Formula & Space group & Theory & Remark & Result \\
\hline
LaNiAlGe2(1 1 2) surface & No. 107 & RPBE & - & activation barrier Ea for dissociating gaseous H2 on the surface, calculated with the RPBE functional 0.12 eV; RPBE activation energy for H2* dissociation 0.20 eV; ETS for H2 dissociation in RPBE 0.12 eV; RPBE E_ads(H2, molecular) -0.08 eV; dissociative chemisorption energy of H2 with fragments on neighbouring sites at the RPBE level -0.18 eV \\
ordered Cu3Ga0.5Al0.5(1 1 1) surface & No. 225 & RPBE & on the Cu3Al side of (111), nearest to Cu & activation barrier Ea for dissociating gaseous H2 on the surface, calculated with the RPBE functional 0.89 eV; ETS for H2 dissociation in RPBE 0.89 eV \\